DFT results

Within DFT-PBEsol, ZnO (space group R3m) (uniaxial [0001] strain of +4.5%, laterally clamped) is found to have a lowest Γ-point phonon frequency excluding acoustic modes (imaginary reported as negative) of 81.32 cm^-1.

ZrVIr (space group Imma) was studied in DFT-PBEsol, where its lowest Γ-point phonon frequency excluding acoustic modes (imaginary reported as negative) equals 112.2 cm^-1, its λ_ep equals 0.430 and its mean free path of electrons at room temperature equals 4.311 nm.

Within AM05, Sr₂In₂O₅ (space group P4/mmm) is found to have a lowest Γ-point phonon frequency excluding acoustic modes (imaginary reported as negative) of -113.9 cm^-1.

Within SevenNet-0 (machine-learned potential), Ba₂La₂Ag₂SeS₅ (space group Cm) is found to have a lowest Γ-point phonon frequency excluding acoustic modes (imaginary reported as negative) of 19.54 cm^-1.